PBEsol on HSE06 geometries predicts that the Mn-Li pair (Mn$_\text{Ga}$–Li$_\text{Ga}$) in wurtzite GaN (charge -2, spin 2, about Cs symmetry, nucleus: N with 1 Mn at 1.85 Å, 2 Ga at 1.89 Å and 1 Li at 2.16 Å, 1.85 Å from the atom with the most spin) has an isotropic part of the nitrogen-14 hyperfine tensor of 1.68 MHz, an axial part b of the ¹⁴N hyperfine interaction (A∥ = a$_{iso}$ + 2b) of -1.91 MHz, a ¹⁴N nuclear quadrupole coupling constant of -1.18 MHz and a site spin magnetisation (Voronoi-cell integration) of 0.000 electrons.
DD-PBE0 on HSE06 geometries gives the vacancy-Mg pair (Vac$_\text{N}$–Mg$_\text{B}$) in BN in F-43m (charge -1, spin 1/2, about Cs symmetry, nucleus: N with 4 B at 1.55 to 1.57 Å, 3.85 Å from the atom with the most spin, mean of 2 alike) an isotropic part of the nitrogen-14 hyperfine tensor of 2.95 MHz, an axial part b of the ¹⁴N hyperfine interaction (A∥ = a$_{iso}$ + 2b) of 0.36 MHz, a ¹⁴N nuclear quadrupole coupling constant of -0.12 MHz and a site spin magnetisation (Voronoi-cell integration) of 0.006 electrons.